{"compound": "Hf6CN3", "space_group": "Pm, monoclinic", "system": "Zr on the Hf site (site 1 of 6), x_Zr = 16.7%", "method": "GGA-PBEsol", "electronic density of states near the Fermi level (within about 0.4 eV) [states/eV per atom]": 0.475}